First-principles data

We ran mBEEF on Li2CsKS2 [P4mm] and found that its me* is 0.47 m₀.

When NbBiO4 [P2/c] is calculated with TASK, the me* is 1.34 m₀.